Calculated properties

When Na$_{2}$Sn$_{3}$GeTe$_{6}$ (space group #12) is calculated with PET-OMAD-S (machine-learned potential), the shear modulus (Hill average) is 17.83 GPa, the Young's modulus (Hill average) is 45.89 GPa, the Poisson's ratio (Hill average) is 0.287, the longitudinal speed of sound in a polycrystal is 3.177 km/s, the transverse speed of sound in a polycrystal is 1.737 km/s and the elastic Debye temperature is 187.6 K.
When Zn$_{2}$AlPN$_{4}$ (space group #82) is calculated with r2SCAN, the mean electron mass is 0.35 electron masses.
We ran PBEsol on LaLuSc$_{2}$Se$_{6}$ (space group #156) (uniaxial strain ε = -4.5% along [1$\bar{1}$00]) and found that its volume is 25 Å³ per atom.
We ran PBEsol on Y$_{2}$Ni$_{2}$CGe$_{2}$ (space group #12) (at a pressure of 12 GPa) and found that its density of states within about 0.2 eV of the Fermi level is 0.714 states/eV per atom.